crystal & case & functional & remark & result \\
\hline
wurtzite AlN with Mg on 12.5% of the cation sites and Zr on 12.5% of the cation sites, with the dopants filling whole columns along c & stress-free, Al36Mg6Zr6N48 cell, single domain & HSE06 & the same calculation in r2SCAN+rVV10 missed its lab check & d33 10.2 pm/V; d31 -4.0 pm/V; d15 -2.6 pm/V; thin-film piezoelectric coefficient d33,f along c, substrate-clamped 7.03 pm/V \\
wurtzite AlN with 8.33% Sr and 8.33% Hf on the cation sublattice & fully relaxed, single Al40Sr4Hf4N48 SQS & r²SCAN & the same calculation in r2SCAN+rVV10 missed its lab check & electromechanical coupling coefficient k_t² 6.3 % \\